DFT results

wurtzite ZnSe in P6₃mc, -2.25% uniaxial strain along [1-100], other dimensions held by r²SCAN → effective mass of electrons 0.13 m0 [lab value: unstrained ZnSe (F-43m): electron mass = 0.14 m_e (298 K)]
Nb₅Ta₂ in I4/mmm by SevenNet-0 (machine-learned potential) → enthalpy of formation -0.01 eV/atom
NiFeCaSi₂ in I-4m2 by OFR2 → density of electronic states g(E) within roughly 0.4 eV on either side of the Fermi level 0.552 states/eV per atom
AlCo₇ in Fm-3m, +0.8% biaxial strain in the (001) plane by LDA → density of electronic states g(E) within roughly 0.2 eV on either side of the Fermi level 1.470 states/eV per atom, spin polarization around the Fermi energy -58.15 %, largest single-site spin moment (m_max) 1.389 μ_B